(11$\bar{2}$0)-oriented ordered CdS$_{0.5}$Se$_{0.5}$ surface [P3m1], thickness t = 6.4 Å by PBE => E$_{surf}$ 0.29 J/m^2